Formula, Space group, System, Functional, E_strain [meV/atom], "Average in-plane normal stress (+ tensile, − compressive) [GPa]"
Fe2Si3, P-4c2, +0.75% biaxial strain in the (001) plane, GGA-PBEsol, 1.658, 3.083